bare (110)-oriented tantalum surface, ordered monolayer of the carboxylic acid C13H23F3O2 (R-COOH → RCOO* + ½ H2, R = 12,12,12-trifluorododecyl); optB88-vdW on rev-vdW-DF2 geometries (remark: not checked against measurements; a small difference, which magnifies errors; at one density or more, a carboxylate has bent over, and binds through its carbon too); reaction energy per additional molecule as coverage goes from 3.26 to 3.72 nm⁻² (negative if favourable) -3.2 eV; reaction energy per additional molecule as coverage goes from 3.72 to 4.35 nm⁻² (negative if favourable) -3.6 eV
bare wurtzite ZnO(10-10), ordered monolayer of the thiol C11H24S (R-SH → RS* + H*, R = undecyl, H* on a surface anion); rev-vdW-DF2 (remark: not checked against measurements; a small difference, which magnifies errors); reaction energy per additional molecule as coverage goes from 2.98 to 3.98 nm⁻² (negative if favourable) -2.5 eV; reaction energy per additional molecule as coverage goes from 3.98 to 4.47 nm⁻² (negative if favourable) -1.8 eV